Calculated properties

At the transition-state theory on r2SCAN+rVV10 level, MoO2Cl2 adsorbed on a full inhibitor layer of butanethiol (bound by BuSH → C4H9S* + ½ H2; 6.1 per nm²) on Cu(111) (clean surface) (1.48 nm² cell) (remark: not checked against measurements; with estimated vibrations) shows a decadic logarithm of the molecular desorption rate constant in s⁻¹ at 250 °C of 12.5.
At the transition-state theory on optB88-vdW//r2SCAN+rVV10 level, Mo(CO)6 adsorbed on a full inhibitor layer of methanethiol (bound by MeSH → CH3S* + ½ H2; 8.1 per nm²) on W(110) (clean surface) (1.48 nm² cell) (remark: not checked against measurements; with estimated vibrations) shows a decadic logarithm of the molecular desorption rate constant in s⁻¹ at 150 °C of 11.6 and a decadic logarithm of the molecular desorption rate constant in s⁻¹ at 250 °C of 12.5.
At the transition-state theory on optB88-vdW//r2SCAN+rVV10 level, (cyclopentadienyl)trimethoxohafnium adsorbed on a full inhibitor layer of acetic acid (bound by AcOH → C2H3O2* + ½ H2; 7.6 per nm²) on Ru(0001) (clean surface) (1.57 nm² cell) (remark: not checked against measurements; with estimated vibrations) shows a decadic logarithm of the molecular desorption rate constant in s⁻¹ at 150 °C of 11.4 and a decadic logarithm of the molecular desorption rate constant in s⁻¹ at 250 °C of 12.8.
According to transition-state theory on rev-vdW-DF2//r2SCAN+rVV10, bis(ethylcyclopentadienyl)ruthenium adsorbed on a full inhibitor layer of acetic acid (bound by AcOH + OH* → C2H3O2* + H2O; 0.7 per nm²) on SiOCH model surface of methylated a-SiO₂ (2.8 Si-CH₃/nm², 1.4 OH/nm²) (1.45 nm² cell) (remark: not checked against measurements; one patch of a glass that a learned potential made; the slab may have a lower form; with estimated vibrations) has a decadic logarithm of the molecular desorption rate constant in s⁻¹ at 150 °C of 12.2.
At the transition-state theory on optB88-vdW//r2SCAN+rVV10 level, a full inhibitor layer of 1,3-dimethylimidazol-2-ylidene (bound by IMe → IMe*) on a-Al₂O₃ (7.2 OH/nm²) (1.11 nm² cell, 0.9 molecules per nm²) (remark: r2SCAN+rVV10 missed its lab check on layers' densities and losses; one more molecule would fit; one patch of a glass that a learned potential made; the slab has a lower form) shows a decadic logarithm of the molecular desorption rate constant in s⁻¹ at 150 °C of -3.9, a decadic logarithm of the molecular desorption rate constant in s⁻¹ at 250 °C of 0.3, a decadic logarithm of the molecular desorption rate constant in s⁻¹ at 350 °C of 3.1 and a decadic logarithm of the molecular desorption rate constant in s⁻¹ at 450 °C of 5.2.
At the transition-state theory on HSE06-D3(BJ)//r2SCAN+rVV10 level, bis(2,4-dimethylpentadienyl)ruthenium adsorbed on a full inhibitor layer of acetylacetone (enol) (bound by Hacac + NH2* → C5H7O2* + NH3; 3.4 per nm²) on a-Si₃N₄ surface bearing 4.3 NH₂ groups and 4.3 NH groups per nm² (1.16 nm² cell) (remark: not checked against measurements; one patch of a glass that a learned potential made; the slab has a lower form; with estimated vibrations) shows a decadic logarithm of the molecular desorption rate constant in s⁻¹ at 150 °C of 11.8.
At the transition-state theory on optB88-vdW//r2SCAN+rVV10 level, acetic acid adsorbed on H-passivated Si(100)-2×1 with each dimer atom bonded to one H (1.18 nm² cell) (remark: not checked against measurements) shows a decadic logarithm of the molecular desorption rate constant in s⁻¹ at 150 °C of 12.1 and a decadic logarithm of the molecular desorption rate constant in s⁻¹ at 250 °C of 12.8.